a dielectric-dependent hybrid + spin-orbit coupling predicts that BaSn0.25Ti0.75O3/BaSnO3 on SrHfO3(001) has a hole barrier from the first layer into the second of 0.539 eV, a calculated first layer's gap of 3.40 eV and a calculated second layer's gap of 3.26 eV.
HSE06 + spin-orbit coupling gives the Al0.75Ga0.25As0.1875P0.5625Sb0.25/germanium heterojunction grown on Cd0.625Mg0.375S(110) a hole barrier from the first layer into the second of -0.901 eV, a calculated first layer's gap of 1.50 eV and a calculated second layer's gap of 0.239 eV.
HSE06 + spin-orbit coupling predicts that the In0.25Al0.75P0.875Sb0.125/germanium heterojunction grown on Ge(110) has a hole barrier from the first layer into the second of -0.945 eV, a calculated first layer's gap of 1.69 eV and a calculated second layer's gap of 0.716 eV.
HSE06 + spin-orbit coupling gives the CdZnO (25% Cd)/zinc oxide heterojunction grown on ZnO(10−10) (remark: this method failed a lab check: barrier for holes) a hole barrier from the first layer into the second of 0.0228 eV.
a dielectric-dependent hybrid + spin-orbit coupling gives the strontium hafnate/lanthanum scandate heterojunction grown on KNbO3(001) a hole barrier from the first layer into the second of -0.540 eV, a calculated first layer's gap of 6.32 eV and a calculated second layer's gap of 6.20 eV.
a dielectric-dependent hybrid + spin-orbit coupling predicts that the La0.5Bi0.5ScO3/Ba0.5Sr0.5TiO3 heterojunction grown on Ba0.5Sr0.5TiO3(001) has a hole barrier from the first layer into the second of 0.686 eV, a calculated first layer's gap of 3.78 eV and a calculated second layer's gap of 3.29 eV.
HSE06 + spin-orbit coupling predicts that In0.0625Ga0.9375N/AlN on GaN(0001) (remark: this method failed a lab check: barrier for holes) has a hole barrier from the first layer into the second of 0.574 eV.
HSE06 + spin-orbit coupling gives the zinc oxide/MgZnO (37.5% Mg) heterojunction grown on GaN(0001) (remark: this method failed a lab check: barrier for holes) a hole barrier from the first layer into the second of 0.372 eV.
a dielectric-dependent hybrid + spin-orbit coupling gives the potassium tantalate/Ca0.5Pb0.5SnO3 heterojunction grown on Sr0.5Pb0.5SnO3(001) a hole barrier from the first layer into the second of -0.565 eV, a calculated first layer's gap of 3.63 eV and a calculated second layer's gap of 3.25 eV.
a dielectric-dependent hybrid + spin-orbit coupling predicts that the β-(Al0.375Ga0.625)2O3/β-AlGaO3 heterojunction grown on β-AlGaO3(010) (remark: this method failed a lab check: barrier for holes) has a hole barrier from the first layer into the second of 0.0223 eV.
HSE06 + spin-orbit coupling predicts that the aluminum antimonide/HgZnTe (6.25% Hg) heterojunction grown on AlSb(110) has a hole barrier from the first layer into the second of 0.322 eV, a calculated first layer's gap of 1.54 eV and a calculated second layer's gap of 1.68 eV.
a dielectric-dependent hybrid + spin-orbit coupling gives NaTaO3/La0.5Bi0.5AlO3 on Sr0.5Pb0.5GeO3(001) a hole barrier from the first layer into the second of -0.543 eV, a calculated first layer's gap of 4.49 eV and a calculated second layer's gap of 4.26 eV.